Calculated properties

We ran r2SCAN+rVV10 on the etch step (*N)2(*NH)GeF + H2O(g) → (*N)2GeF(OH)···*NH2 (H2O adding across the Ge-N back bond (to *NH); Ge in place of the reacting Si atom) on β-Si3N4(0001) with 6.0 NH2 and 6.0 NH per nm² (1.50 nm² cell) and found that its equilibrium length of the product's new Ge-O bond is 1.84 Å and its equilibrium length of the product's new N-H bond is 1.03 Å.

When HfI4 adsorbed on a full inhibitor layer of acetic acid (bound by AcOH + OH* → C2H3O2* + H2O; 6.7 per nm²) on amorphous HfO₂ with 6.7×10¹⁴ OH/cm² (1.19 nm² surface unit cell, gas-phase pressure of 10 Pa) is calculated with transition-state theory on ωB97M-V//r2SCAN+rVV10 (remark: not checked against measurements; one patch of a glass that a learned potential made; with estimated vibrations), the log10(equilibrium coverage) of the molecularly adsorbed species at 250 °C, as a fraction of sites and with reactions neglected is 0.0.